[rVV10] intermetallic NbMo2 [P-3m1, no. 164], (0001) slab, 8.4 Å thick layer: average DOS within approximately ±0.2 eV of the Fermi level = 0.992 states/eV per atom
[rev-vdW-DF2] GeIn2Te4 [R-3m]: average DOS within approximately ±0.2 eV of the Fermi level = 0.292 states/eV per atom
[DFT (LDA)] NiFe [R-3m], (10-10) surface, 5.0 Å film: average DOS within approximately ±0.2 eV of the Fermi level = 1.110 states/eV per atom, spin polarization near the Fermi level = -67.88 %, maximum local spin moment = 2.975 μB
[DFT (LDA)] L12 Ag3Mg: average DOS within approximately ±0.2 eV of the Fermi level = 0.285 states/eV per atom, average Fermi velocity = 12.28 10⁵ m/s
[DFT-PBEsol] intermetallic RuCoAl2 [Fm-3m, no. 225]: average DOS within approximately ±0.2 eV of the Fermi level = 0.601 states/eV per atom, average Fermi velocity = 4.318 10⁵ m/s
[DFT-PBE] rock-salt MnS, (001) slab, 5.1 Å thick layer (remark: not the ground state): average DOS within approximately ±0.2 eV of the Fermi level = 0.361 states/eV per atom, spin polarization near the Fermi level = -32.40 %, maximum local spin moment = 4.161 μB
[revPBE] WZrSi2, (010) film, about 10 Å thick (on the ordered crystal's own axes), with Hf for the outermost Zr: average DOS within approximately ±0.2 eV of the Fermi level = 0.670 states/eV per atom
[DFT-PBEsol] CuSe2 [Pnnm], (100) surface, 10.0 Å film: average DOS within approximately ±0.2 eV of the Fermi level = 0.565 states/eV per atom
[DFT-PBEsol] S [Pm-3m, no. 221], (11-20) slab, 5.3 Å thick layer (remark: doubtful): average DOS within approximately ±0.2 eV of the Fermi level = 0.401 states/eV per atom
[RPBE+SOC] titanium platinum silicide (TiPtSi2) [Pmn2_1, no. 31]: average DOS within approximately ±0.2 eV of the Fermi level = 0.429 states/eV per atom
[revPBE] Cu: average DOS within approximately ±0.2 eV of the Fermi level = 0.300 states/eV per atom, average Fermi velocity = 10.88 10⁵ m/s
[DFT-PBEsol] MnP-type PW [Pnma, no. 62], (001) slab, 6.2 Å thick layer: average DOS within approximately ±0.2 eV of the Fermi level = 0.779 states/eV per atom
[DFT (r2SCAN)] intermetallic Al2CoCu [P4/mmm, no. 123]: average DOS within approximately ±0.2 eV of the Fermi level = 0.452 states/eV per atom, average Fermi velocity = 4.444 10⁵ m/s
[DFT (LDA)] aluminum antimonide (AlSb) [R-3m, no. 166], 2D slab, 1L: average DOS within approximately ±0.2 eV of the Fermi level = 0.473 states/eV per atom
[DFT-PBE] SrZn2Si2 [Imm2], (010) surface, 6.6 Å film (remark: doubtful): average DOS within approximately ±0.2 eV of the Fermi level = 0.480 states/eV per atom
[BLYP] rock-salt NZr, (001) slab, 9.1 Å thick layer: average DOS within approximately ±0.2 eV of the Fermi level = 0.517 states/eV per atom
[DFT-PBEsol] tantalum molybdenum carbide (TaMoC2) [P-6m2, no. 187]: average DOS within approximately ±0.2 eV of the Fermi level = 0.516 states/eV per atom, average Fermi velocity = 3.709 10⁵ m/s, isotropic shear modulus μ (Hill approximation) = 191.9 GPa, Hill-averaged Young's modulus = 484.4 GPa, single-crystal elastic constant C11 = 568.8 GPa, single-crystal elastic constant C12 = 227.2 GPa
[r2SCAN+rVV10] tungsten telluride (WTe2) [Pmn2_1, no. 31], 2D slab, N = 2 layers: average DOS within approximately ±0.2 eV of the Fermi level = 0.139 states/eV per atom
[DFT-PBE] hafnium germanide (Hf3Ge2) [P4/mbm, no. 127], (100) slab, 10.8 Å thick layer: average DOS within approximately ±0.2 eV of the Fermi level = 0.878 states/eV per atom
[DFT (r2SCAN)] TaPt3 [Pmmn], (100) surface, 9.1 Å film: average DOS within approximately ±0.2 eV of the Fermi level = 0.529 states/eV per atom
[DFT-PBE] Ag, (11-20)-oriented film, ~7 Å thick (remark: doubtful: the k-mesh, or the interpolation on it, may be too coarse): average DOS within approximately ±0.2 eV of the Fermi level = 0.252 states/eV per atom
[DFT-PBE] CoNiGeSi [Pmm2], (110) surface, 4.4 Å film: average DOS within approximately ±0.2 eV of the Fermi level = 0.842 states/eV per atom
[PBEsol+D3(BJ)] intermetallic LaIn3 [Pm-3m, no. 221], (111) slab, 10.9 Å thick layer: average DOS within approximately ±0.2 eV of the Fermi level = 0.545 states/eV per atom
[optB88-vdW] TiTaAl4 [Amm2], (010) surface, 5.9 Å film: average DOS within approximately ±0.2 eV of the Fermi level = 0.632 states/eV per atom